[r2SCAN+rVV10] CrK₂Np₂S₆ (C2/m, #12): site moments (Cr) = 2.88 μB
[r2SCAN+U+rVV10] Br₈MnNa₂Sr (P2/m, #10): site moments (Mn) = 3.66 μB